Calculated properties

compound & symmetry & system & functional & c [angstrom] & density [g cm⁻³] & ⟨d$_{NN}$⟩ [angstrom] & minimum distance from Al to its nearest neighbors [angstrom] & longest Al–X distance (X = first-shell neighbor) [angstrom] & ε$_{zz}$ (z normal to the (10$\bar{1}$0) plane) [%] \\
\hline
Al$_3$As$_2$Sb & P3m1 & (10$\bar{1}$0) in-plane biaxial strain of +1.5% & r²SCAN & 10.29 & 3.825 & 2.511 & 2.486 & 2.690 & -0.902 \\